DFT results

At the a collision-limit estimate on r2SCAN-D4//PBE0-D3(BJ) level, the gas-phase reaction SiH3Ph → SiH3 + Ph (remark: not checked against measurements) shows a maximum possible log10 k∞ at 200 °C, k∞ in s⁻¹ of -22.3, a maximum possible log10 k∞ at 300 °C, k∞ in s⁻¹ of -15.2 and a maximum possible log10 k∞ at 400 °C, k∞ in s⁻¹ of -10.1. According to r2SCAN+rVV10, polar orthorhombic HfO2 (space group 29) with a cation-site Ce fraction of 6.25% ((111) film, 0% biaxial strain, one Hf30Ce2O64 SQS) has an effective coordination number of Ce of 6.7, a mean bond length around Ce of 2.261 Å, an effective coordination number of Hf of 6.8, a mean bond length around Hf of 2.135 Å, an effective coordination number of O of 3.4 and a mean bond length around O of 2.139 Å. At the DFT-r2SCAN level, N migration by the vacancy mechanism in beta-Ga2O3 [C2/m] (path: the lowest for long-range travel along one line, on O's site, paired with a vacancy of O, charge +1) (remark: not checked against measurements) shows a migration energy of 2.35 eV. At the B2GP-PLYP-D3(BJ)//ωB97X-D3(BJ) level, the dissociative attachment process e + ZrCl(OH) → Cl⁻ + Zr(OH) in the gas phase (remark: not checked against measurements; a ground state's spin is unsure; spin-contaminated) shows a thermochemical threshold at 0 K of 1.73 eV. According to r2SCAN+rVV10, a Mo atom (in Cl4Mo; bonded to 4 Cl, and to 2 O of the surface) of the adsorbed product of the step O-H* + MoCl5 → O-MoCl4* + HCl on HfO2(-111) (monoclinic, hydroxylated, 2.3 terminal OH nm⁻² + 2.3 bridging OH nm⁻²) (surface coverage 0.76 nm⁻²) (remark: the product may have lower forms) has a smallest bond length d(Mo–Cl) of 2.29 Å, a longest Mo–Cl bond length of 2.61 Å, a shortest Mo–O_surf bond distance of 1.68 Å, a distance from Mo to the farthest surface O atom bonded to it of 2.08 Å and a height above the topmost non-hydrogen atom of the adsorbate-free surface of 1.0 Å. According to DFT-r2SCAN, the N_O defect in a-In-Ga-Zn-O with a cation ratio of In:Ga:Zn = 1:3:2 (O site with Ga–O = 1.89 Å and Zn–O = 1.99, 1.99, 2.00 Å before defect formation) (remark: a learned potential made the glass; not checked against measurements, and a related check on crystals missed; a single hole may be bound too weakly; one site in one model) has a defect correlation energy U_eff of -0.13 eV. At the HSE06+rVV10 on r2SCAN+rVV10 geometries level, single Cu atom on free-standing monolayer 1H-WSe2 with a V_WSe3 vacancy complex (one W and three neighbouring Se, cut from the upper face) (remark: not checked against measurements; leaving the opening costs more; this method shows no barrier at that structure) shows an E_b(bottom→top) through the sheet, referenced to the landing site of -0.02 eV. According to transition-state theory on ωB97M-V//r2SCAN+rVV10, the reaction C5H7O2* + H2 → Hacac + H* at a full inhibitor layer of acetylacetone (enol) (bound by Hacac + OH* → C5H7O2* + H2O; 3.1 per nm²) on a-Ta2O5 (4.7 OH/nm²) (lateral cell area 1.27 nm², under 10 Pa of gas) (remark: r2SCAN+rVV10 missed its lab check on layers' densities and losses; one patch of a glass that a learned potential made; the loss may only thin the layer; the slab has a lower form) has a log10 of the site-normalised net rate (s⁻¹) at 150 °C, parallel reactions not considered of -18.1, a log10 of the site-normalised net rate (s⁻¹) at 250 °C, parallel reactions not considered of -12.9, a log10 of the site-normalised net rate (s⁻¹) at 350 °C, parallel reactions not considered of -9.4 and a log10 of the site-normalised net rate (s⁻¹) at 450 °C, parallel reactions not considered of -7.0.